PBEsol+D3(BJ) gives burnt lime (Pm-3m, No. 221) a relative energy (rocksalt phase = 0) of 433.1 meV per atom.
LAK gives magnesium monoxide (R-3m, No. 166) (remark: doubtful: it includes the strain energy of another functional's geometry) a relative energy (rocksalt phase = 0) of 69.68 meV per atom.
RPA@r2SCAN gives B2 strontium monotelluride a relative energy (rocksalt phase = 0) of 253.2 meV per atom.
PBEsol+D3(BJ) predicts that NiAs-type baria (P63/mmc, No. 194) (starting from the P63/mmc structure) has a relative energy (rocksalt phase = 0) of -1.97 meV per atom.
RPA@PBEsol predicts that zinc-blende titanium(III) nitride (remark: doubtful: it includes the strain energy of another functional's geometry) has a relative energy (rocksalt phase = 0) of 391.9 meV per atom.
TM predicts that strontium monoxide (P63/mmc, No. 194) (B4-type starting model) has a relative energy (rocksalt phase = 0) of 111.8 meV per atom.